Crystal  Symmetry  Method  Result  observed
Se₃Ta  #11  r2SCAN+rVV10  density 7.94 g/cm³; energy above competing phases -52 meV/atom; cohesive energy 4.87 eV/atom; states at Fermi level 0.15 per eV per atom  -
AlLi₂Si  #216  r2SCAN  density 1.92 g/cm³; energy above competing phases 212 meV/atom; cohesive energy 2.90 eV/atom; states at Fermi level 0.57 per eV per atom  -
K2PtAs2  Cmmm  r2SCAN+rVV10  density 5.20 g/cm³; energy above competing phases 80 meV/atom; cohesive energy 3.34 eV/atom; states at Fermi level 0.63 per eV per atom  -
Nb₃PRe₃Si₂  #189  PBE  density 11.36 g/cm³; energy above competing phases 68 meV/atom; cohesive energy 6.84 eV/atom; states at Fermi level 0.52 per eV per atom  -
BeLaSi₃Th  #44  r2SCAN+rVV10  density 6.38 g/cm³; energy above competing phases 15 meV/atom; cohesive energy 5.52 eV/atom; states at Fermi level 0.36 per eV per atom  -
CuSbSe₃Sn  #31  r2SCAN  density 5.49 g/cm³; energy above competing phases 16 meV/atom; cohesive energy 3.20 eV/atom  -
Yb2InGe2  P4/mbm  r2SCAN  density 8.89 g/cm³; energy above competing phases -31 meV/atom; cohesive energy 3.56 eV/atom; states at Fermi level 0.88 per eV per atom  -
CdTe₂Zn  #160  r2SCAN+rVV10  density 5.74 g/cm³; energy above competing phases 21 meV/atom; cohesive energy 2.51 eV/atom  -
RuIr3B  R3m  r2SCAN  density 18.15 g/cm³; energy above competing phases 76 meV/atom; cohesive energy 6.85 eV/atom; states at Fermi level 0.70 per eV per atom  -
AsCd₂K₂Pb  #99  r2SCAN  density 5.35 g/cm³; energy above competing phases 38 meV/atom; cohesive energy 1.96 eV/atom; states at Fermi level 0.16 per eV per atom  -
Cu₂SiTe₃  #9  r2SCAN  density 5.73 g/cm³; energy above competing phases 19 meV/atom; cohesive energy 3.32 eV/atom  Cu2SiTe3 (cubic or tetragonal): density 5.47 g/cm³ (300 K)
Br₄InK  #52  r2SCAN+rVV10  density 3.80 g/cm³; energy above competing phases -3 meV/atom; cohesive energy 2.92 eV/atom  -